{"compound": "cadmium pyrophosphate (Cd₂P₂O₇)", "space_group": "C2/m", "method": "rev-vdW-DF2+U", "calculated band-gap energy [eV]": 3.08}